Calculated properties

| Formula | Space group | Case | Method | Remark | Result | expt. |
|---|---|---|---|---|---|---|
| akimotoite (magnesium metasilicate) | - | (112̄0) slab, 7.1 Å film | LDA | - | specific surface energy 1.77 J m⁻² | - |
| Li₄PdCdIn₂ | R3m | neutral cadmium-on-lithium antisite defect (Cd_{Li}) (site 2 of 4), 32-atom cell | GGA-PBE | - | average outward displacement of the defect's nearest neighbors 0.026 Å; maximum atomic displacement in the host lattice 0.062 Å | - |
| ordered Hf₀.₅Zr₀.₅SSe | C2/m | isolated sheet, 1 layer | PBE+D3(BJ) | - | electron affinity (EA) 5.28 eV | - |
| Mg₁₄SnSb | Amm2 | neutral tin-on-magnesium antisite defect (Sn_{Mg}) (site 1 of 7), 32-atom cell | GGA-PBEsol | doubtful | near-Fermi-level density of states (DOS, window half-width ≈ 0.4 eV) 0.414 states/eV per atom | - |
| Cd3SSeTe | Cm | - | GGA-PBE | - | lowest optical phonon frequency at Γ (imaginary shown as negative) 37.25 cm-1 | - |
| Hf₃Ti₃O | Cm | - | LDA | doubtful: it includes the strain energy of another functional's geometry | formation energy from the elements -0.91 eV/atom | - |
| galena (PbS) | Fm-3m | - | TPSS | doubtful: it includes the strain energy of another functional's geometry | formation energy from the elements -0.57 eV/atom | formation enthalpy -100 kJ/mol (298 K) |
| rock-salt barium sulfide | - | (110) slab, 6.8 Å film | PET-MAD-S 1.6 (machine-learned potential) | - | specific surface energy 0.81 J m⁻² | - |
| ordered Na₀.₅Li₀.₅Se₀.₇₅S₀.₂₅ | P3m1 | - | GGA-PBE | doubtful: the cell and its end members may not have kept one structure | ΔH_mix relative to NaLiS₂ (P3m1) and NaLiSe₂ (P3m1) 16.35 meV atom⁻¹ | - |
| Ta | Im-3m | (110) surface, 9.4 Å film | LDA | - | near-Fermi-level density of states (DOS, window half-width ≈ 0.2 eV) 1.326 states/eV per atom | - |
| GaNO4 | I-4 | (100) surface, 6.8 Å film | LDA | doubtful: it includes the strain energy of another functional's geometry | specific surface energy -0.09 J m⁻² | - |
| wurtzite cadmium sulfide | - | magnesium at the cadmium position (Mg_{Cd}), 1 in 18 | HSE06@PBE | - | calculated max. energy gap near E_F 2.256 eV; calculated highest occupied to lowest unoccupied eigenvalue gap 2.256 eV | undoped CdS (wurtzite, P63mc): band gap 2.41 eV (300 K) |
| tetragonal silver indium selenide | - | (110) slab, 12.9 Å film | r2SCAN+D3(BJ)-ATM | - | electron affinity (EA) 4.64 eV | - |
| Zn₃Si₂GeN₆ | C2/m | - | HSE06@PBE | - | calculated energy band gap 2.82 eV | - |
| ordered CdZnSi₀.₅Ge₀.₅S₄ | C2/m | antimony at the germanium position (Sb_{Ge}), 1 in 4 | r²SCAN | doubtful: the moment doesn't fit the electron count, so bands are partly filled on this k-mesh | total spin magnetic moment of the cell 0.750 μ_B; maximum local spin moment 0.099 μ_B | - |
| Ti₂CN | R3̄m | neutral oxygen interstitial defect (Oᵢ), 28-atom cell, from the pure elements | GGA-PBE | - | formation energy E_f 1.70 eV | - |
| CsKSn4Cl10 | I422 | - | PET-OMAD-S (machine-learned potential) | - | modulus of rigidity (Hill average) 6.10 GPa; E_VRH 15.85 GPa; maximum zone-centre vibrational frequency of the computational cell 239.5 cm-1; polycrystalline Poisson's ratio ν (Hill average) 0.300; polycrystalline longitudinal sound velocity 2.400 km/s; v_t (polycrystal) 1.283 km/s | - |
| ordered Ba₀.₅Sr₀.₅FCl | Imma | iodine at the chlorine position (I_{Cl}) (9-fold site), 1 in 8 | LAK | doubtful: it includes the strain energy of another functional's geometry | substitutional energy 1.87 eV | - |
| ordered HgSe₀.₂Te₀.₈ | Cm | - | Stillinger-Weber (force field) | without LO-TO splitting | highest phonon wavenumber at q = 0 (without LO–TO splitting) 202 cm-1 | - |
| HgGeSb2 | R3m | - | GGA-PBEsol | - | a-axis length 4.495 Å; c 21.67 Å | - |
| NbS2 | P42/mnm | (100) surface, 9.0 Å film | LDA | - | near-Fermi-level density of states (DOS, window half-width ≈ 0.2 eV) 0.871 states/eV per atom | - |
| CoNiSi2 | Pmc21 | (010) surface, 5.8 Å film | r²SCAN | - | work function 4.29 eV | - |
| rock-salt silver chloride | - | (001) slab, 14.0 Å film | r²SCAN | - | IP 5.71 eV | AgCl (Fm-3m): ionisation energy 6 eV (photoemission threshold) |
| zinc-blende Si₀.₅Ge₀.₅ | - | (110) slab, 9.8 Å film, hydrogen-capped | GGA-PBE | - | IP 4.53 eV | - |
| LaPtGe | I4₁md | (110) slab, 4.6 Å film | GGA-PBE | - | near-Fermi-level density of states (DOS, window half-width ≈ 0.2 eV) 0.571 states/eV per atom | - |
| ordered In₀.₂₅Ga₀.₅Al₀.₂₅As | P4̄m2 | cadmium at the indium position (Cd_{In}), 1 in 4 | r²SCAN | - | calculated max. energy gap near E_F 0.751 eV; calculated highest occupied to lowest unoccupied eigenvalue gap 0.000 eV | - |
| antimony telluride | - | isolated sheet | r²SCAN | - | IP 4.88 eV | - |
| Mg3Sc | P63/mmc | - | LDA | - | mixing enthalpy (reference states: Sc and Mg, both in space group P63/mmc) -30.55 meV atom⁻¹ | - |
| LiIr₃ | Imm2 | - | GGA-PBEsol | - | near-Fermi-level density of states (DOS, window half-width ≈ 0.2 eV) 0.713 states/eV per atom; avg. Fermi velocity v_F 4.342 10⁵ m/s | - |
| NaLiTaNbO6 | R3 | - | MACE-MPA-0 (machine-learned potential) | - | C44 47.56 GPa; maximum zone-centre vibrational frequency of the computational cell 896.0 cm-1; ΔH_mix relative to NaLiTa₂O₆ (R3) and NaLiNb₂O₆ (R3) -0.747 meV atom⁻¹; polycrystalline Poisson's ratio ν (Hill average) 0.259; polycrystalline longitudinal sound velocity 5.560 km/s; v_t (polycrystal) 3.172 km/s | - |
| BaSrBi₅Sb | P4/mmm | - | LDA (VWN) | doubtful | near-Fermi-level density of states (DOS, window half-width ≈ 0.4 eV) 0.565 states/eV per atom | - |
| WMoIrCo₅ | Amm2 | - | r²SCAN | - | formation energy from the elements 0.00 eV/atom | - |